DFT results

Compound; Symmetry; Case; Method; Remark; Result
TaNb2WS8; Imm2; neutral S vacancy (site 3 of 4), 24-atom cell; TASK; -; N(E) within ~0.4 eV of EF 0.353 states/eV per atom
Pd₂AuAgSn₄; P3̄m1; -; DFT (r2SCAN); -; N(E) within ~0.4 eV of EF 0.384 states/eV per atom
Pt3Ag2; P1; Pb substituting for Ag (site 3 of 4), 1 in 12; MS-B86bl; -; N(E) within ~0.4 eV of EF 0.776 states/eV per atom
Mg₂RhSi; P6₃/mmc; neutral rhodium vacancy, 32-atom supercell; optB86b-vdW; -; N(E) within ~0.4 eV of EF 0.234 states/eV per atom
Zr₂PdGe₂; C2/m; neutral zirconium vacancy (15-fold site), 30-atom supercell; DFT-PBEsol; -; N(E) within ~0.4 eV of EF 0.516 states/eV per atom
Ag3AsO4; P-43n; Na substituting for As, 1 in 4; r2SCAN+SOC; -; N(E) within ~0.4 eV of EF 0.417 states/eV per atom
LaCu₃Ga₄; P4/mmm; neutral hydrogen in an interstitial position, 32-atom supercell; SOGGA; -; N(E) within ~0.4 eV of EF 0.420 states/eV per atom
ε-dititanium nitride; -; -; r2SCAN+D3(BJ)-ATM; -; N(E) within ~0.4 eV of EF 0.463 states/eV per atom
Ta3Sn; Pm-3n; Cd substituting for Sn, 1 in 8; r2SCAN+SOC; -; N(E) within ~0.4 eV of EF 0.989 states/eV per atom
Zr₂Ti₂Cr₃N₇; R3m; sulfur on the nitrogen site (site 4 of 7), 14.3% S doping; OFR2; -; "N(E) within ~0.4 eV of EF 0.329 states/eV per atom; spin polarization ratio near the Fermi energy -17.76 %; total spin magnetic moment of the cell 6.255 μ_B; largest atomic spin magnetic moment 2.655 μ_B"
TaSi₂C₃; Cm; neutral silicon vacancy (site 4 of 4), 36-atom supercell; DFT (r2SCAN); -; N(E) within ~0.4 eV of EF 0.154 states/eV per atom
Hf₄SnAsN₂; P6̄m2; neutral nitrogen vacancy, 32-atom supercell; DFT (r2SCAN); doubtful; N(E) within ~0.4 eV of EF 0.394 states/eV per atom
Ba₂Pt₂InPbGe₄; P4mm; -; hybrid DFT (HSE06); -; N(E) within ~0.4 eV of EF 0.290 states/eV per atom
Mg2RhCoSb2; C2/c; -; HISS; -; "N(E) within ~0.4 eV of EF 0.220 states/eV per atom; spin polarization ratio near the Fermi energy -5.14 %; largest atomic spin magnetic moment 1.864 μ_B"
W3Mo3RuIr; R3; Pt substituting for Ir, 1 in 4; r2SCAN-L; -; N(E) within ~0.4 eV of EF 1.016 states/eV per atom
SrYGa; P4/nmm; neutral antisite yttrium on the strontium sublattice, 24-atom supercell; hybrid DFT (HSE06); -; N(E) within ~0.4 eV of EF 0.376 states/eV per atom